First-principles data

We ran LAK on r2SCAN geometries on an In atom (neighbours O at 2.04, 2.08, 2.14, 2.15 and 2.31 Å; nearest metal Ga at 2.97 Å; 2.53 Å from the defect) at an O vacancy holding two H (charge +1; as two H on metals; the missing O was bonded to 2 In, 1 Ga and 1 Zn; nearest metals Ga at 2.1 Å, In at 2.2 Å, Zn at 2.3 Å, In at 2.5 Å and Zn at 3.2 Å) in amorphous InGaZnO₄ (remark: a learned potential made the glass; the structure isn't a minimum in HSE06; the isotropic part lacks core polarization; this form is never the stable one in HSE06) and found that its isotropic ¹¹⁵In hyperfine coupling is -54.4 MHz, its principal ¹¹⁵In hyperfine value (smallest in size) is -52.7 MHz, its principal ¹¹⁵In hyperfine value (middle in size) is -53.6 MHz and its principal ¹¹⁵In hyperfine value (largest in size) is -56.9 MHz.